Calculated properties

At the r²SCAN molecular dynamics level, the recoil ejection of Si from the surface of pristine (100)-oriented Si0.5Ge0.5 surface with p(2×2)-ordered asymmetric dimers (kick 25° from the outward normal at a random open azimuth to the Si atom, which has 3 Si-Ge bonds to the surface and lies 0.88 Å below the highest atom, 1.22 nm² cell at 0 K, one trajectory after a recoil of 6.818 eV) shows an elevation of Si relative to its starting height at an elapsed time of 9.34 fs of 0.57 angstrom, an elevation of Si relative to its starting height at an elapsed time of 18.02 fs of 1.06 angstrom, an elevation of Si relative to its starting height at an elapsed time of 27.41 fs of 1.55 angstrom, an elevation of Si relative to its starting height at an elapsed time of 37.96 fs of 2.04 angstrom, an elevation of Si relative to its starting height at an elapsed time of 50.81 fs of 2.51 angstrom and an elevation of Si relative to its starting height at an elapsed time of 69.84 fs of 3.05 angstrom.
At the r²SCAN molecular dynamics level, the recoil ejection of Si from the surface of (2×1)-reconstructed silicon (100) surface with one hydrogen atom bonded to each dimer atom (kick along the outward normal to the Si atom, which has 4 Si-Si bonds to the surface and lies 2.61 Å below the highest atom, 1.18 nm² cell at 0 K, one trajectory after a recoil of 12.36 eV) shows an elevation of Si relative to its starting height at an elapsed time of 55.06 fs of 3.51 angstrom, an elevation of Si relative to its starting height at an elapsed time of 67.73 fs of 4.03 angstrom, an elevation of Si relative to its starting height at an elapsed time of 83.13 fs of 4.52 angstrom, an elevation of Si relative to its starting height at an elapsed time of 105.13 fs of 5.03 angstrom and an elevation of Si relative to its starting height at an elapsed time of 140.33 fs of 5.50 angstrom.